LiZn3InS5 (space group C2, #5) by r2SCAN+rVV10 => shear modulus 27 GPa, Young's modulus 70 GPa
KCa2W2ReO12 (space group C2/c) by r2SCAN meta-GGA => shear modulus 27 GPa, Young's modulus 71 GPa
NaAgNi2V2O8 (space group P-1, #2) by r2SCAN+rVV10 => shear modulus 30 GPa, Young's modulus 80 GPa
Na2Sn3O7 (space group P-1) by r2SCAN+rVV10 => shear modulus 34 GPa, Young's modulus 89 GPa